Simulation summary

clean (0001) surface of cobalt, surface Co atom (bonded to 9 Co, and to Cl and Mo of the adsorbate; 0.1 Å above the adsorbate-free surface's top heavy atom; one of 2 alike) beside intact adsorbed MoOCl4, coverage 1.19 per nm² / PBEsol ΔSCF on r²SCAN+rVV10 geometries (remark: its lab check passed, but had no case like this; its calibration, in a metal, may not carry over; at best metastable, as a reacted form is lower; about the mean of a spin-split line) / Co 2p3/2 BE (vs. E_F, one-point calibration to experiment): 778.12 eV
GaN(0001) with OH (θ = 0.75) and H2O (θ = 0.25) coadsorbed on separate surface Ga atoms, etch step *Ga + *OH + HCl(g) + H2O(g) → *Ga-Cl + H2O(g) + H2O(g) (HCl turning OH into H2O, with H2O as the proton's relay), 1.05 nm² cell / transition-state theory on rev-vdW-DF2//r²SCAN+rVV10 (remark: not checked against measurements; a barrierless path may exist; the polar slab has an unscreened field; the products lie above the transition state; the saddle may be that of another motion; the surface is metastable, as it has a lower form) / log10 of the rate constant (s⁻¹) from an intermediate at 25 °C: 2.6 / log10 of the rate constant (s⁻¹) from an intermediate at 250 °C: 7.2 / log10 of the rate constant (s⁻¹) from an intermediate at 600 °C: 9.6
TiN(001)–monoclinic HfO2(010)–TiN(001) sandwich structure, N atom (bonded to 5 Ti at 2.06 to 2.15 Å; 2.5 Å from the defect's centre; 2.1 Å into the electrode from the electrode's outer plane) at Al on Ti's site (0.4 Å outside the electrode's outer plane) in a stack / r²SCAN ΔSCF (remark: atoms' shifts narrowly missed their lab check; one small model of the interface; the stack has a lower, rebuilt form) / Fermi-level-referenced N 1s binding energy (calibrated with one measured line): 396.75 eV / shift in the nitrogen 1s binding energy from its average in the interior of the electrode in the structure without the defect: -0.28 eV
CoH(PF3)4 adsorbed on Co/Si-terminated CoSi2(110) / detailed balance with unit sticking on optB88-vdW//rev-vdW-DF2 (remark: the same calculation in rev-vdW-DF2 missed its lab check on binding energies) / log10 of the thermal desorption rate constant k_des in s⁻¹ at 200 °C: 10.3 / log10 of the thermal desorption rate constant k_des in s⁻¹ at 300 °C: 11.5 / log10 of the thermal desorption rate constant k_des in s⁻¹ at 400 °C: 12.3
amorphous 3:1:1 indium-gallium-zinc oxide, Zn atom (bonded to 4 O at 1.95 to 2.07 Å), defect-free, quenched sample 5 / r²SCAN with semicore states (remark: such values missed their lab check; a learned potential made the glass; the sign means little, as η is near 1) / C_Q (e²qQ/h) of ⁶⁷Zn: -19.1 MHz
CH2 adsorbed on Ru(0001) precovered with 1.3 PhEt per nm², 1.59 nm² cell, PhEt: ethylbenzene / RPBE//rev-vdW-DF2 (remark: the same calculation in rev-vdW-DF2 missed its lab check on clean surfaces) / E_form using CH4 gas and H2 gas as references: 1.01 eV
one B atom on free-standing monolayer H-phase MoS2 with a single S → O substitution in the upper S layer, where it lands from above / r²SCAN+rVV10 (remark: bonds of the sheet break open) / elevation above the sheet's mid-plane: 2.67 angstrom / Bader charge q on the B atom: 0.91 e / magnetic moment on B within the projector augmented-wave sphere: 0.02 Bohr magnetons / shortest distance between the guest B and the O atoms of the sheet: 1.30 angstrom / greatest distance by which a membrane atom is displaced: 0.42 angstrom / total spin moment M_s: 1 Bohr magnetons
amorphous HfO2 with 6.7 OH groups/nm², F atom (bonded to C) of intact adsorbed CF2, coverage 0.84 per nm² / r²SCAN on r²SCAN+rVV10 geometries (remark: one small patch, and a learned potential made the glass; partly dissociated, with a bond stretched by over 18%; at best metastable, as a reacted form is lower; a bond of the surface opens) / ground-state Bader charge of F: -0.69 e / final-state Bader charge of F, including the core-hole charge: 0.05 e / adsorbate Bader electron gain in the core-hole state (overstates charge transfer): 0.30
Rh(PF3)2 on the Si-terminated RhSi(011) surface (MnP type, axes b < a < c) with a precoverage of 12.6 Si per nm², 1.58 nm² cell / optB88-vdW//rev-vdW-DF2 (remark: the same calculation in rev-vdW-DF2 missed its lab check on clean surfaces; the search may have missed a lower arrangement of the layer) / formation energy referenced to solid Rh and gas-phase HF, PH3 and H2: -5.88 eV / adsorption energy relative to that on the clean surface (positive = destabilized): 0.15 eV
amorphous 5:1:3 indium-gallium-zinc oxide, In atom (bonded to 5 O and 1 H; to 6 O without the defect; 1.89 Å from the defect) at interstitial H (charge -1; as H on metal; nearest metals Zn at 1.7 Å, In at 1.9 Å, Zn at 2.5 Å, Ga at 2.9 Å and In at 3.2 Å) / r2SCAN (remark: such values missed their lab check, which had only other elements; a learned potential made the glass; usually not the lowest form at this charge) / indium-115 quadrupolar coupling C_Q: -204 MHz / EFG asymmetry parameter η: 0.80
SiH(CH3)3 adsorbed on Mo(110) with an Cl precoverage of 8.0 nm⁻², 1.12 nm² cell / rev-vdW-DF2 (remark: this method missed its lab check on clean surfaces; an adsorbed state may be short-lived; it may split as it lands) / adsorption energy relative to that on the clean surface (positive = destabilized): 0.06 eV
NH2/H-terminated Si(100)-(2×1) (one of each per dimer, all NH2 on the same side of the dimer row), F atom (in C5H2F6O2; bonded to C; one of 6 alike) of reacted hexafluoroacetylacetone (enol) (inserted into a surface Si-Si bond), coverage 0.85 per nm² / r²SCAN on r²SCAN+rVV10 geometries (remark: other products may be lower) / ground-state Bader charge of F: -0.67 e / final-state Bader charge of F, including the core-hole charge: 0.06 e / adsorbate Bader electron gain in the core-hole state (overstates charge transfer): 0.20 / initial-state F 1s CLS range over like atoms (max − min): 0.36 eV
aqueous [RuI(H2O)5]⁺, octahedral, singlet / ωB97M-V/SMD//B3LYP-D4 with no outer waters / WBI of the Ru-I bond: 0.50 / minimum Ru–water Wiberg bond order: 0.25 / maximum ruthenium–water bond order (Wiberg): 0.29
amorphous 3:2:1 indium-gallium-zinc oxide, Ga atom (bonded to 5 O; 3.94 Å from the defect) at interstitial H (charge -1; as H on metal; nearest metals In at 1.8 Å, Ga at 1.9 Å, Ga at 2.3 Å, In at 2.6 Å and Ga at 3.7 Å) / r2SCAN (remark: not checked against measurements; a learned potential made the glass; usually not the lowest form at this charge; includes a lasting rearrangement of the glass; without the cell's charged background, about 0.2 eV higher per unit of positive charge; with the core hole its sign may differ) / initial-state Ga 1s core-level shift (CLS) from the mean Ga binding energy in the defect-free film: -0.37 eV / initial-state Ga 1s core-level binding energy shift relative to the same atom in the defect-free structure: 0.11 eV
solution-phase reaction SiF3(SiH2PH2) + H2O → SiF3(OH) + SiH3(PH2) (solvent: water), undissociated molecules at 1 mol/L in pure water, no explicit solvent / ωB97M-V/SMD//B3LYP-D4 (remark: checked against only a few measurements) / reaction free energy at 25 °C: -118.3 kJ/mol / reaction electronic energy: -99.5 kJ/mol
h-BN, Mg_B defect, net spin 1 μB at charge 0 and 0 μB at charge -1 / HISS (remark: it has rearranged away from the named sites; such values missed their lab check) / emission FWHM at 0 K for electron capture in charge state 0: 0.58 eV / photoluminescence linewidth at 0 K for recombination of a valence-band hole with the defect in charge state -1: 0.53 eV